Calculated properties

Compound & Space group & System & Functional & Result & measured \\
\hline
Sn$_{2}$CaP$_{2}$ & No. 194 & - & optB86b-vdW & volume 28.5 Å³/atom & - \\
Ba$_{3}$P$_{14}$ & No. 2 & - & r2SCAN+rVV10 & density 3.00 g/cm³; energy above competing phases 116 meV/atom; cohesive energy 3.82 eV/atom & - \\
Fe$_{2}$MnLi$_{3}$F$_{12}$ & No. 44 & - & r2SCAN+U & spin polarisation of a current along its best direction 0.0 %; largest altermagnetic splitting 0.00 eV; mean altermagnetic splitting 0.000 eV & - \\
Cu$_{2}$B$_{2}$S$_{3}$ & No. 12 & - & GGA-PBE & formation energy -0.27 eV/atom & - \\
Cr$_{2}$CuNaSe$_{4}$ & No. 160 & - & r2SCAN+rVV10 & formation energy -0.83 eV/atom & - \\
vacancy-ordered double perovskite cesium hexabromoplatinate(IV) & - & - & DD-r2SCANH with spin-orbit coupling & excess of the least direct gap over the band gap by DD-r2SCANH 0.11 eV & - \\
TlBe$_{2}$BO$_{3}$F$_{2}$ & No. 155 & - & HSE & calculated least direct gap 6.48 eV & - \\
ReTaTe$_{4}$ & No. 7 & - & r2SCAN+rVV10 & magnetic moment 0.00 μB/atom & - \\
Ba$_{2}$SiP$_{4}$ & No. 122 & - & LAK & density 3.78 g/cm³; energy above competing phases -31 meV/atom & - \\
Lu2TeO6 & P21/c & - & r2SCAN+rVV10 & density 8.06 g/cm³; energy above competing phases 78 meV/atom; cohesive energy 5.94 eV/atom & - \\
VMnCsO$_{4}$ & No. 173 & - & r2SCAN+U & formation energy -2.35 eV/atom & - \\
SiH2S & C2/m & - & r2SCAN+rVV10 & calculated band gap 3.69 eV & - \\
CrMgB$_{4}$ & No. 191 & spin polarization neglected & r²SCAN & calculated band gap 0.00 eV & - \\
CdNaKTe$_{2}$ & No. 156 & - & HSEsol & volume 33.4 Å³/atom & - \\
NbAg$_{3}$Se$_{4}$ & No. 215 & - & GGA-PBE & formation energy -0.45 eV/atom & - \\
MnVB$_{8}$ & No. 10 & - & r²SCAN & largest atomic moment 0.56 μB; magnetisation 0.00 T; size of the spin polarisation at Fermi level 0.0 %; lead of parallel spins over the best other order -6 meV per magnetic atom & - \\
Pb$_{2}$BaF$_{6}$ & No. 139 & - & r²SCAN & electronic permittivity by r2SCAN 2.84 & - \\
CoLiRb$_{2}$F$_{6}$ & No. 164 & - & r2SCAN+U & calculated least direct gap 3.88 eV & - \\
HfSr$_{4}$N$_{4}$ & No. 63 & spin polarization neglected & GGA-PBE & density 5.41 g/cm³; cohesive energy 4.53 eV/atom & - \\
SnCoSc & No. 131 & element: Sn & r2SCAN, calibrated & isomer shift of ¹¹⁹Sn 1.74 mm/s & - \\
aluminium thiophosphate & No. 112 & - & DD-RSH-CAM & calculated band gap 4.74 eV & - \\
OsMnAs & No. 189 & - & GGA-PBE & magnetic moment 0.00 μB/atom & - \\
KSeH & No. 11 & - & G0W0@r2SCAN & calculated excess of the least direct gap over the band gap by G0W0, before the exciton 0.00 eV & - \\
CuI & P3m1 & - & r2SCAN+rVV10 & density 6.04 g/cm³; energy above competing phases 14 meV/atom; cohesive energy 2.97 eV/atom & CuI (F-43m): cohesive energy 2.65 eV per atom; CuI (marshite, F-43m): density 5.63 g/cm³ \\